First-principles data

SevenNet-0 (machine-learned potential) gives tetragonal Zr3In2Al (P4/mmm) (remark: without LO-TO splitting) a highest zone-center phonon of 276 cm⁻¹.